Calculated properties

ordered In0.6Ga0.4N [No. 8], uniaxial [010] strain of +0.75% by GFN1-xTB (tight binding) → total energy per atom referenced to zero strain 0.265 meV per atom, uniaxial normal stress (compression negative) 0.734 GPa
Cd3ZnS2Se2 [Pm] by PET-OMat-S (machine-learned potential) → average volume per atom 26 Å³/atom
AuCu3InBi [No. 187] by GGA-PBE → formation enthalpy 0.2 eV per atom
willemite-II Si3N4 by GGA-PBEsol → lattice constant a 6.455 Å, volumetric mass density 3.465 g/cc, mean nearest-neighbour distance 1.747 Å [observed: Si3N4 (phase not stated): density = 3.19 g/cm³ (fibre)]
Pb8S6SeTe [R-3m] by GGA-PBE → lattice constant a 4.314 Å, unit cell dimension c 84.59 Å, volumetric mass density 7.516 g/cc, mean nearest-neighbour distance 3.032 Å, shortest S–X distance (X in the first shell) 3.006 Å, longest S–neighbour distance in the first coordination sphere 3.020 Å
AlIn2GaAs4 [P-42m], +1.6% uniaxial strain along [001] by PBEsol+D3(BJ) → theoretical bandgap 0.2 eV
VO2 [No. 141] by SCAN → DOS near E_F (about ±0.4 eV) 0.545 states/eV per atom, electron spin polarization in an energy window around E_F 99.92 %, maximum spin magnetic moment on a single atom 1.121 μB
TiNbMo4 [No. 10] by PET-OMAD-S (machine-learned potential) → average volume per atom 16 Å³/atom